Calculated properties

compound, symmetry, system, theory, remark, result
Fr2 I6 Mn1, Fm-3m, -, PBEsol, -, largest spin moment on one atom 3.206 μB; Poisson's ratio (Hill average) 0.283; longitudinal speed of sound in a polycrystal 1.683 km/s; transverse speed of sound in a polycrystal 0.927 km/s; elastic Debye temperature 89.77 K
ordered Al0.75In0.25Se, Pm-3m, uniaxially strained by +0.8% along [110], r²SCAN, doubtful, density of states within about 0.2 eV of the Fermi level 0.466 states/eV per atom
CuBC4N4 (copper(I) tetracyanoborate), P-43m, -, MACE-MPA-0 (machine-learned potential), without LO-TO splitting, highest zone-center phonon 2289 cm⁻¹
Si1 V5, Cmmm, -, HSE06, without LO-TO splitting, highest zone-center phonon 409 cm⁻¹
Hf1 S2 Te2 V1, P-3m1, -, optB88-vdW, -, magnetic moment 0.22 μB per atom
NaScTe2, P-3m1, -, r²SCAN, -, lattice constant a 4.218 Å; lattice constant c 7.549 Å; density 4.613 g/cm³; mean distance to the nearest neighbour 3.019 Å
Co1 Ge1 Mn2, F-43m, under biaxial strain of -2% in the (001) plane, PET-OMat-S (machine-learned potential), -, lowest optical phonon at the zone centre (negative if imaginary) 208.9 cm⁻¹
HfZr3Cl8, R3m, -, HSE06+D3, -, volume 21.5 Å³ per atom
Br4 Cl1 Fr2 Na3, C2/m, -, r²SCAN, -, mean distance from Br to its 2 nearest neighbours 2.944 Å; mean distance from Cl to its 2 nearest neighbours 2.761 Å
Al1 Au2 Ca1, R-3m, -, r²SCAN, -, phonon-limited resistivity at 300 K 11.5 μΩ cm
As1 Au1 Ba1 Sr1, F-43m, -, LDA, -, volume 27.6 Å³ per atom
Sr3V2O8, R-3m, -1.2% biaxial strain in the (0001) plane, HSE06+BSE, -, binding energy of the lowest direct exciton 1.880 eV; energy of the lowest bright exciton 3.654 eV; refractive index at 589 nm with excitons 2.031